Computed values

Crystal	Space group	Case	Theory	Remark	Result
monoclinic PdBi₂(100) slab	-	-	RPBE	-	ΔE_COOH* (RPBE) 0.35 eV; ΔE_HCOO* (RPBE) -0.40 eV; COOH adsorption energy minus HCOO adsorption energy using the RPBE functional 0.75 eV
MnP-type NiGe(011) slab	-	slab: large	RPBE	-	ΔE_COOH* (RPBE) -0.20 eV; ΔE_HCOO* (RPBE) -0.89 eV; COOH adsorption energy minus HCOO adsorption energy using the RPBE functional 0.69 eV
TmYBi₂(10-14) slab	R-3m	slab: large	RPBE	-	ΔE_COOH* (RPBE) -0.23 eV; ΔE_HCOO* (RPBE) -2.07 eV; COOH adsorption energy minus HCOO adsorption energy using the RPBE functional 1.840 eV
CuAu₂Zn(110) slab	Fm-3m	-	RPBE	-	ΔE_COOH* (RPBE) 0.13 eV; ΔE_HCOO* (RPBE) -0.62 eV; COOH adsorption energy minus HCOO adsorption energy using the RPBE functional 0.75 eV
Co₅Al₄P₂(0001) slab	P-3m1	slab: large	RPBE	-	ΔE_COOH* (RPBE) 0.37 eV
Co5Ge2Sb	I4/mcm	(112) surface, slab: large	RPBE	-	ΔE_COOH* (RPBE) -0.53 eV; ΔE_HCOO* (RPBE) -1.01 eV; COOH adsorption energy minus HCOO adsorption energy using the RPBE functional 0.48 eV
Pd₄InBi₇(111) slab	P-43m	-	RPBE	-	ΔE_COOH* (RPBE) 0.10 eV; ΔE_HCOO* (RPBE) -0.76 eV; COOH adsorption energy minus HCOO adsorption energy using the RPBE functional 0.87 eV
L10 CuAu	P4/mmm	(101) surface	RPBE	-	ΔE_COOH* (RPBE) 0.24 eV; ΔE_HCOO* (RPBE) -0.39 eV; COOH adsorption energy minus HCOO adsorption energy using the RPBE functional 0.63 eV
Ag8As	I4/mmm	(301) surface, slab: large	RPBE	-	ΔE_COOH* (RPBE) 0.17 eV; ΔE_HCOO* (RPBE) -0.40 eV; COOH adsorption energy minus HCOO adsorption energy using the RPBE functional 0.57 eV
Fe₅Ga₂Si(100) slab	I4/mmm	-	RPBE	-	ΔE_COOH* (RPBE) -0.88 eV; ΔE_HCOO* (RPBE) -1.57 eV; COOH adsorption energy minus HCOO adsorption energy using the RPBE functional 0.69 eV
Ni4AgBi5	Cmcm	(001) surface, slab: large	RPBE	relaxed again to a volume 8% larger than its try's	ΔE_COOH* (RPBE) -0.91 eV; ΔE_HCOO* (RPBE) -1.41 eV; COOH adsorption energy minus HCOO adsorption energy using the RPBE functional 0.50 eV
CoTeSe(100) slab	P2₁3	slab: large	RPBE	-	ΔE_COOH* (RPBE) -0.13 eV; ΔE_HCOO* (RPBE) -0.46 eV; COOH adsorption energy minus HCOO adsorption energy using the RPBE functional 0.33 eV